Simulation summary

r²SCAN shifted to the HSE06 gap + SOC predicts that IrSF in No. 156 has a n$_{⊥c}$ (λ = 589 nm) of 3.48 and a RI at 589 nm (along c) of 2.43.